compound  symmetry  functional  formation energy per atom [eV atom⁻¹]
TaVSn  Imma, No. 74  DFT (PBEsol)  0.10
Na₃SbS₂Se₂  Fmm2, No. 42  r2SCAN+rVV10  -0.94